When ScPd₂Zn₃ (P6/mmm) is calculated with r2SCAN, the density of states within about 0.4 eV of the Fermi level is 0.516 states/eV per atom.
We ran PBEsol on CoPt5 (P-62m) and found that its density of states within about 0.4 eV of the Fermi level is 1.425 states/eV per atom, its spin polarisation near the Fermi level is -32.33 % and its largest spin moment on one atom is 2.131 μB.
We ran optB88-vdW on a sulfur atom occupying a nitrogen lattice site in CrMo₂CN₂ (P6̄m2) (substituted fraction x = 1/8) (remark: doubtful) and found that its density of states within about 0.4 eV of the Fermi level is 0.527 states/eV per atom, its spin polarisation near the Fermi level is 4.91 %, its net spin moment of the cell is 0.993 μB and its largest spin moment on one atom is 2.243 μB.
We ran r²SCAN+SOC on La2Ir3ZnGe4 (C222) and found that its density of states within about 0.4 eV of the Fermi level is 0.552 states/eV per atom.
When a neutral Cu vacancy in Ti6MoCu (I4/mmm) (32-atom cell) is calculated with r2SCAN, the density of states within about 0.4 eV of the Fermi level is 1.221 states/eV per atom.
We ran HSE06 on neutral carbon in an interstitial position in V₂MoFe (P4/mmm) (supercell of 32 atoms) (remark: doubtful: the average over energy may be far from the value at the Fermi level itself, and can even change the other way) and found that its density of states within about 0.4 eV of the Fermi level is 0.335 states/eV per atom.
We ran HSE06 on neutral antisite copper on the nickel sublattice in TiNi₄Cu (F4̄3m) (supercell of 24 atoms) and found that its density of states within about 0.4 eV of the Fermi level is 0.421 states/eV per atom.
We ran LDA on Ag6InAl (R-3) and found that its density of states within about 0.4 eV of the Fermi level is 0.268 states/eV per atom.
We ran HSE06 on neutral antisite gold on the calcium sublattice in CaPtAuAl₂ (P4/nmm) (supercell of 30 atoms) and found that its density of states within about 0.4 eV of the Fermi level is 0.387 states/eV per atom.
When Ga substituting for Mg in MgNi2O4 (I41/amd) (1 in 4) is calculated with PBEsol, the density of states within about 0.4 eV of the Fermi level is 0.494 states/eV per atom, the spin polarisation near the Fermi level is 90.98 %, the net spin moment of the cell is 8.999 μB and the largest spin moment on one atom is 0.868 μB.
We ran MS1 on a platinum atom occupying a gold lattice site (5-fold site) in BaAu₂GaAl (Cmme) (substituted fraction x = 1/12) and found that its density of states within about 0.4 eV of the Fermi level is 0.532 states/eV per atom.
When a titanium atom occupying an ytterbium lattice site in YbCo₂ (Fd3̄m) (Ti doping level: 12.5%) is calculated with r2SCAN (remark: doubtful; 4f moments left out), the density of states within about 0.4 eV of the Fermi level is 0.844 states/eV per atom, the spin polarisation near the Fermi level is -69.37 %, the net spin moment of the cell is 20.07 μB and the largest spin moment on one atom is 1.611 μB.